DFT results

- Al4Mo2Y (space group I4/mmm, No. 139): r²SCAN Y 4d electron count per atom (filled states) 2.3, yttrium 4d band centre (filled states only, Fermi level at zero) -2.47 eV, Mo 4d electron count per atom (filled states) 5.4, molybdenum 4d band centre (filled states only, Fermi level at zero) -2.22 eV, Al 3p electron count per atom (filled states) 2.2, aluminum 3p band centre (filled states only, Fermi level at zero) -3.20 eV
- MgO6TaV (space group P42nm, No. 102): r²SCAN Ta 5d electron count per atom (filled states) 2.3, barycentre of the filled part of the Ta 5d band referenced to the valence band edge Ev -4.25 eV, V 3d electron count per atom (filled states) 2.8, barycentre of the filled part of the V 3d band referenced to the valence band edge Ev -4.22 eV, O 2p electron count per atom (filled states) 4.9, barycentre of the filled part of the O 2p band referenced to the valence band edge Ev -2.91 eV